First-principles data

| Crystal | Space group | Functional | Result | lab value |
|---|---|---|---|---|
| y-YPS | - | r2SCAN shifted to the HSE06 gap | zero-frequency electronic refractive index 1.72; high-frequency relative permittivity 2.96; index of refraction at 589 nm 1.74; birefringence in the long-wavelength limit 0.009; Δn at 589 nm 0.009; Abbe coefficient 63 | Y2Si2O7 (phase not stated): refractive index = 1.744 (at 589 nm, greatest principal value) |
| calcium triphosphide (CaP3) | C2/m | r2SCAN shifted to the HSE06 gap | zero-frequency electronic refractive index 3.25; high-frequency relative permittivity 10.6; index of refraction at 589 nm 3.72; birefringence in the long-wavelength limit 0.306; Δn at 589 nm 0.182; direct optical absorption onset E_onset at 1 μm⁻¹ 0.96 eV | - |